* clean Mo(110), band of the antisymmetric W-F stretch of F bonded to Mo and W (2 modes per cell) at the reacting site after the step WF6 → WF5* + F*, 1.1 nm² per periodic cell: r2SCAN+rVV10 (remark: the product may have lower forms) mean length of the stretching bonds 1.976 Å, Cartesian force constant between the bond's two atoms (along the bond) 12.9 eV/Å²
* Al7BN8 (space group Cm), interstitial Ru, an ordered alloy, in the growth that favours it most, with chemical potentials relative to the elements of 0 eV for Ru: r2SCAN with HSE06 band edges (remark: a lower state may be missing; an unsure finite-size correction; not checked against measurements) formation energy with Fermi level at valence band top (charge +4) -0.68 eV, formation energy with Fermi level at valence band top (charge +3) -0.60 eV
* a free-standing (111) film of 5 cation layers cut from monoclinic (P21/c) Hf0.5Zr0.5O2, Hf and Zr in alternate planes, with 4 × (O replaced by 2 F) on each face per 49 Å² cell: r2SCAN+rVV10 (remark: not checked against measurements) change from the bulk in the spacing between cation layers 1 and 2 (counted from the surface, mean of both faces) 2.8 %, change from the bulk in the spacing between cation layers 2 and 3 (counted from the surface, mean of both faces) -0.1 %
* amorphous InGaZnO4 surface with 6.9 OH groups per nm², band of the bend of OH bonded to Ga and In (the highest in wavenumber of 3 such; one mode per cell) at the reacting site before the step O-H* + AlMe3 → O-AlMe2* + CH4, 1.2 nm² per periodic cell: rev-vdW-DF2 (remark: not checked against measurements; one small patch, and a learned potential made the glass) infrared intensity (per cell, field normal to the surface) 4.7 km/mol
* amorphous Ga-Zn oxide (Ga:Zn = 2:1), O atom (bonded to 2 Ga and 1 Zn; 3.88 Å from the defect) at interstitial H (charge -1; as a hydroxyl; nearest metals Zn at 2.3 Å, Ga at 2.4 Å, Ga at 2.5 Å, Zn at 2.6 Å and Ga at 3.3 Å): LAK on r2SCAN geometries (remark: such values missed their lab check; a learned potential made the glass; it may ionize in a larger cell; metals trap two of the electrons; the sign means little, as η is near 1) quadrupole coupling C_Q of ¹⁷O -4.76 MHz
* the gas-phase protolysis MoOCl2F2 + HF → MoOClF3 + HCl: ωB97M-V//ωB97X-D3(BJ) (remark: this method missed its lab check on transition metals' reaction enthalpies) reaction enthalpy at 298 K -20.5 kJ/mol, Gibbs energy of reaction at 100 °C and 1 bar -23.5 kJ/mol, Gibbs energy of reaction at 200 °C and 1 bar -24.3 kJ/mol, Gibbs energy of reaction at 300 °C and 1 bar -25.1 kJ/mol, Gibbs energy of reaction at 400 °C and 1 bar -25.9 kJ/mol
* zinc-blende gallium monoarsenide (space group #216), C_As–Se_As, charge 0, Cs symmetry, local vibrational mode: the highest of 3, mainly a stretch of Ga-C: RPBE at r2SCAN's lattice harmonic wavenumber (64-site cell, one k-point) 575 cm-1
* gas-phase dissociation Ti(MeCp)H3 → TiH3 + MeCp: ωB97M-V//ωB97X-D3(BJ) (remark: not checked against measurements; unsure, as CCSD(T) disagrees) bond dissociation energy at 0 K 3.79 eV
* anatase titanium(IV) oxide (space group #141), Ge_Ti, net spin moment: 1 μB for charge +1, 0 μB for charge 0: DFT-HSE06 (remark: the host also self-traps holes; from an extrapolated curve; such barriers missed their lab check, and real ones can be far lower) classical capture barrier from the configuration-coordinate curves (hole capture at charge 0) 0.07 eV, Marcus capture barrier (hole capture at charge 0) 0.08 eV
* wurtzite-type ZnO with lithium substituted on 8.33% and boron on 8.33% of the cation sites, no applied stress, one quasirandom Zn40Li4B4O48 supercell, single-domain homogeneous reversal by way of the h-BN-type structure: DFT (LDA) (remark: not checked against measurements) switching barrier 162.8 meV per formula unit, energy of the reversed state relative to the start, with the dopants left in place -4.2 meV per formula unit, spontaneous polarization (half the charge switched along c) 92.3 μC/cm²
* Ta2N (space group P-31m), interstitial B, B takes a site of N and pushes that atom out, under 1 bar each of B2H6 and H2, if no compound forms: RPBE on rescaled r2SCAN geometries (remark: not checked against measurements; the lowest interstitial has a host atom off its site, which may take a high barrier to reach; in the undisturbed crystal it would dissolve less, bind to vacancies more strongly and perhaps move faster; beyond the dilute limit, so only a formal value) log10 of the solubility in B atoms per host atom (100 °C) 3.1, log10 of the solubility in B atoms per host atom (400 °C) 4.0, log10 of the solubility in B atoms per host atom (800 °C) 4.6
* MgZnSe2 (space group P-4m2), interstitial Fe, an ordered alloy: r2SCAN+rVV10 (remark: a lower state may be missing) local moment on the Fe atom (charge +1, in its PAW sphere) 2.83 μB, local moment on the Fe atom (charge 0, in its PAW sphere) 2.26 μB
* V_O–H complex near the a-Al2O3/a-SiO2 interface, 1.2 Å from interface 2 on the amorphous Al2O3 side: HISS (remark: one site in one model; a lower structure may be missing; the passivant doesn't stay bonded at the defect; includes a wider rearrangement of the stack; an unsure charge correction; not checked against measurements) binding energy (positive if bound) relative to a free H atom (Fermi level at the VBM of amorphous Al2O3) 5.23 eV
* ScCp2Cl adsorbed on Al/Sc-terminated Al3Sc(111) precovered with 10.3 Sc per nm², 2.03 nm² cell: r2SCAN+rVV10//rev-vdW-DF2 (remark: the same calculation in rev-vdW-DF2 missed its lab check on clean surfaces; the program warned about an electronic state; an adsorbed state may be short-lived; it may split as it lands) adsorption energy (negative if bound) -3.37 eV
* the transition state for diffusion of O into the Si-terminated C49-TiSi2(021) surface, axes a < c < b, the most weakly bound atom of an adsorbed layer of 4.9 O atoms/nm² (4 per cell), with the others left on the surface, between its most stable site on the surface and that up to 2.37 Å deep: rev-vdW-DF2 (remark: the real surface would probably be partly covered by its own adatoms) height of O above the clean surface's top atoms -1.38 Å, distance from O to the nearest Si 1.68 Å, distance from O to the nearest Ti 1.85 Å, distance from O to the nearest other O of the layer 2.69 Å, Bader charge of O -1.42 e
* F_O in amorphous In-Zn oxide (In:Zn = 1:5), O site, d(O–Zn) = 1.93, 1.99, 2.04, 2.07 Å in the pristine structure: DFT-r2SCAN (remark: a learned potential made the glass; not checked against measurements; one site in one model) reaction energy of filling the O vacancy (negative if favourable) (from ½F2, charge +2 when empty and +1 when filled, Fermi level at the conduction band minimum) -4.47 eV
* dissociation of adsorbed SiH3Cl into SiH3* and Cl* on Si-terminated Mo3Si(110) bearing 3.7 N(CH3)2 per nm², slab cell with a surface area of 1.35 nm²: harmonic transition-state theory on r2SCAN+rVV10//rev-vdW-DF2 (remark: the same calculation in rev-vdW-DF2 missed its lab check on clean surfaces' barriers; an adsorbed state may be short-lived; the layer rearranges into a higher form than its reference, and a lower one may exist; the search may have missed a lower arrangement of the layer) log10 of the forward rate constant in s⁻¹ (200 °C) 8.3, log10 of the forward rate constant in s⁻¹ (300 °C) 9.1, log10 of the forward rate constant in s⁻¹ (400 °C) 9.6
* amorphous In-Zn oxide (In:Zn = 5:1), In atom (bonded to 6 O; 3.40 Å from the defect) at interstitial H (charge -1; as H on metal; nearest metals In at 1.9 Å, In at 2.0 Å, In at 2.8 Å, Zn at 3.0 Å and In at 3.2 Å): DFT-r2SCAN (remark: such values missed their lab check, which had only other elements; a learned potential made the glass; usually not the lowest form at this charge; includes a lasting rearrangement of the glass; the sign means little, as η is near 1) quadrupole coupling C_Q of ¹¹⁵In 198 MHz, field-gradient asymmetry η 1
* Sn atom inserted into amorphous La2O3, charge state q = 0, lowest-energy site per supercell, averaged over supercells: DFT-r2SCAN (remark: not checked against measurements; a learned potential made the glass; the glass settled further in some cells) solution energy (against bulk Sn) 1.38 eV, solution energy (against a free Sn atom) -1.74 eV
* otherwise clean germanium (001)-(2×1) surface, reaction GaCH3* → Ga* + CH3* (decomposition of an adsorbed fragment; the group's CH3 moves to a surface Ge atom that is three or more bonds from its site) bridging neighbouring atoms of two dimers in one row (Ge and Ge), in-plane supercell area 2.56 nm²: r2SCAN+rVV10 (remark: this method missed its lab check on barriers) activation barrier 0.72 eV, reverse barrier 1.02 eV
* non-crystalline In-Ga oxide of metal composition In:Ga = 1:2, In atom (bonded to 6 O; 2.46 Å from the defect) at an O vacancy holding two H (charge +2; as one H on metal and a hydroxyl; the missing O was bonded to 2 Ga; nearest metals Ga at 1.8 Å, Ga at 2.0 Å, Ga at 2.7 Å, In at 3.3 Å and In at 3.5 Å): DFT-r2SCAN (remark: not checked against measurements; a learned potential made the glass; without the cell's charged background, about 0.2 eV higher per unit of positive charge; with the core hole its sign may differ) initial-state In 1s binding-energy shift (relative to its element's mean in the defect-free film) -0.19 eV, initial-state In 1s binding-energy shift (relative to the same atom without the defect) 0.04 eV
* densified a-SiO2, reaction Si-O + HCl → Si-Cl + H-O of one molecule with one Si-O bond, before the molecule approaches to attack Si with 4 O neighbours, at one 1.64 Å bond chosen for a low-lying transition state, the departing O joined to 2 Si at 133° to the bond: r2SCAN+rVV10 (remark: the glass is a bond-switching model) Bader charge of the attacked Si 3.26 e, Bader charge of the leaving O -1.63 e
* beta-Si3N4 (space group P63/m), B on Si's site next to Ti on Si's site, charge 0, spin 1/2, about Cs symmetry, nucleus: Si with 4 N at 1.70 to 1.78 Å, 1.78 Å from the atom with the most spin: DD-PBE0 on HSE06 geometries (remark: the isotropic part lacks core polarization) isotropic ²⁹Si hyperfine coupling a 25.0 MHz, axial ²⁹Si hyperfine coupling b (A∥ = a + 2b) 0.35 MHz
* the reaction Hf(CH3O)(MeCp)2(NH2)* → Hf(CH3OH)(MeCp)2(NH)* on Hf/N-terminated HfN(100): harmonic transition-state theory on optB88-vdW//rev-vdW-DF2 (remark: the same calculation in rev-vdW-DF2 missed its lab check on barriers; the barrier may be far too high, as the path may not begin at the reactant's lowest pose) log10 of the forward rate constant in s⁻¹ (200 °C) -17.7, log10 of the forward rate constant in s⁻¹ (300 °C) -12.2, log10 of the forward rate constant in s⁻¹ (400 °C) -8.4
* the gas-phase ion-pair formation e⁻ + SeMe(NEt2) → Se(NEt2)⁺ + CH3⁻ + e⁻: ωB97M-V//ωB97X-D3(BJ) (remark: not checked against measurements) thermochemical threshold energy at 0 K 9.67 eV
* surface-fluorinated monoclinic HfO2(-111) (F coverage: 18.3 atoms/nm²), ligand transfer F* + Sn(acac)2 → acac* + SnF(acac), which hands acac to a top Hf atom (originally bonded to 5 F and 3 O), 1.31 nm² slab cell: RPBE//r2SCAN+rVV10 (remark: not checked against measurements; the starting site has a lower form; the surface is metastable, as it has a lower form) energy of the most strongly bound state found (relative to the separated reactants) 0.39 eV, reaction energy (from the most strongly bound state found to the separated products) -0.17 eV
* gas-phase dissociative ionization e⁻ + Ga(OH)(Me-amd)2 → Ga(Me-amd)2 + OH⁺ + 2 e⁻, Me-amd: N,N'-dimethylacetamidinato: ωB97M-V//ωB97X-D3(BJ) (remark: not checked against measurements) thermochemical threshold energy at 0 K 17.58 eV
* otherwise H-covered Si(110), band of the Ge-H stretch of GeH bonded to Ge and two Si (one mode per cell) at the reacting site after the step PH3(g) → PH2* + H* (at two bonded surface atoms (bare Ge and bare Ge)), 1.3 nm² cell: rev-vdW-DF2 (remark: not checked against measurements; the product may have lower forms) infrared intensity (per cell, field normal to the surface) 11 km/mol
* disilicon dinitride oxide (Si2N2O) (space group #36), Cr_Si, charge -2, spin 2, about C1 symmetry, nucleus: Si with 1 O at 1.65 Å and 3 N at 1.65 to 1.76 Å, 3.22 Å from the atom with the most spin: r2SCAN on HSE06 geometries (remark: the isotropic part lacks core polarization) isotropic ²⁹Si hyperfine coupling a -7.37 MHz, axial ²⁹Si hyperfine coupling b (A∥ = a + 2b) -0.53 MHz
* wurtzite zinc monoxide, S_O–V_O, charge +1, spin 1/2, about Cs symmetry, nucleus: O with 4 Zn at 1.93 to 2.00 Å, 1.93 Å from the atom with the most spin, mean of 2 alike: DD-PBE0 on HSE06 geometries (remark: this charge is never the stable one) isotropic ¹⁷O hyperfine coupling a -12.8 MHz, axial ¹⁷O hyperfine coupling b (A∥ = a + 2b) -4.34 MHz, quadrupole coupling eQVzz/h of ¹⁷O -1.49 MHz, net spin on the atom (in its Voronoi cell) 0.026 electrons
* an As dangling bond (backed by two Ga and one As) near the interface of Al2O3 on As-terminated GaAs(001), 1.2 Å into the GaAs from interface 1, the upper As-terminated (001) face of GaAs against Al2O3, total charge 0, reaction: among the atoms of As• + HCl, a step that breaks Cl-H and forms As-H: HISS (remark: one path at one site in one model; a more direct path may be much lower; not checked against measurements) forward barrier 0.07 eV, reverse barrier 2.03 eV
* amorphous In-Ga oxide (In:Ga = 1:1), O atom (bonded to 2 In and 1 Ga; 3.50 Å from the defect) at interstitial H (charge -1; as a hydroxyl; nearest metals Ga at 2.3 Å, In at 2.6 Å, In at 2.7 Å, Ga at 2.7 Å and Ga at 2.7 Å): DFT-r2SCAN (remark: such values missed their lab check; a learned potential made the glass; metals trap two of the electrons, and in HSE06 such forms are almost never as stable as charge +1; includes a lasting rearrangement of the glass) quadrupole coupling C_Q of ¹⁷O 4.95 MHz, field-gradient asymmetry η 0.11